| Compound | Method | Remark | Result |
|---|---|---|---|
| I4/mmm Na4OI2(001) on P42/nmc HfO2(001) | r2SCAN+rVV10 | - | W_sep 0.238 J m-2; shortest interatomic distance across the interface 2.78 Å; interface dipole -0.374 eV |
| TaN(100) [Fm-3m]/BaHfN2(001) [P4/nmm] junction | r2SCAN+rVV10 | this method failed a lab check: work of separation | W_sep 0.682 J m-2 |
| Ti2GaC(0001) [P63/mmc]/WS2(0001) [P63/mmc] junction | r2SCAN+rVV10 | this method failed a lab check: work of separation | W_sep 2.91 J m-2 |
| TaMoN(001) [P4/nmm]/Mo(100) [Im-3m] junction | r2SCAN+rVV10 | - | W_sep 4.66 J m-2; shortest interatomic distance across the interface 2.06 Å; contact potential difference -1.04 eV |
| ZnCO3(10-14) [R-3c]/K2PtCl4(001) [P4/mmm] junction | r2SCAN+rVV10 | - | W_sep 0.166 J m-2; shortest interatomic distance across the interface 2.83 Å; interface dipole 0.355 eV |
| Ti2AlC(0001) [P63/mmc]/TiGe2(111) [Fddd] junction | r2SCAN+rVV10 | - | W_sep 3.73 J m-2; shortest interatomic distance across the interface 2.45 Å; contact potential difference 0.357 eV |
| HfS2(0001) [P-3m1]/ZnPdF6(0001) [R-3] junction | r2SCAN+rVV10 | - | W_sep 0.294 J m-2; shortest interatomic distance across the interface 2.89 Å; interface dipole -1.60 eV |
| LiCoO2(10-14) [R-3m]/AlInP2(001) [P-4m2] [zincblende (100)] junction | r2SCAN+rVV10 | - | W_sep 1.00 J m-2; shortest interatomic distance across the interface 2.16 Å; interface dipole -0.222 eV |